DFT results

formula, symmetry, system, functional, result
PdTeSe, P3m1, "+2% biaxial strain in the (11-20) plane, other dimensions held", rev-vdW-DF2, "near-Fermi-level density of states (DOS, window half-width ≈ 0.2 eV) 0.490 states/eV per atom; energy relative to the unstrained structure 6.868 meV atom⁻¹; average of the two in-plane principal stresses (tension taken as positive) 2.294 GPa"
hexagonal yttrium monotelluride, #194, -, PW91, "near-Fermi-level density of states (DOS, window half-width ≈ 0.2 eV) 0.748 states/eV per atom; mean Fermi speed 3.614 10⁵ m/s"
rhombohedral Ge3Si, #160, +2.4% [0001]/[11-20] shear strain, DFT (PBE), energy relative to the unstrained structure 1.920 meV atom⁻¹; shear stress σs 1.114 GPa
cubic BaSrHf2O6 (barium strontium hafnium oxide), #225, (001) plane strained biaxially by -3.6%, GW (G₀W₀@PBE), calculated direct band gap 5.109 eV